Formula & Symmetry & Functional & Atomic volume [Å^3/atom] \\
\hline
cubic IrLaPdY & F$\bar{4}$3m, no. 216 & rVV10 & 23.0 \\
monoclinic AlGeHf$_2$Si & Cm, no. 8 & r2SCAN+SOC & 17.1 \\
VP2 & P6/mmm & AM05 & 12.4 \\
tetragonal MgSc$_2$Si$_2$ & P4/mbm, no. 127 & r2SCAN+rVV10 & 18.6 \\